First-principles data

According to r2SCAN+D4, the (10-11) facet of TiSe (P-6m2, no. 187) has a specific surface energy of 1.41 J/m².